First-principles data

At the r2SCAN+rVV10 level, one Pb atom on free-standing monolayer h-BN with a 21.8° tilt boundary of pentagons and heptagons, with N-N bonds (where it lands from above) shows a Bader effective charge of Pb, positive for electron loss of 1.16 e, a Pb magnetic moment (Hirshfeld) of 0.00 Bohr magnetons, a total magnetization of 0.0 Bohr magnetons and a shortest Pb-N distance of 2.15 Å.